Computed values

CrNbSe4S in P21/m | r2SCAN+rVV10 | C44: 22.9 GPa | C55: 17.2 GPa | C66: 25.2 GPa | C15: -11.5 GPa | C25: -2.1 GPa | C35: -10.8 GPa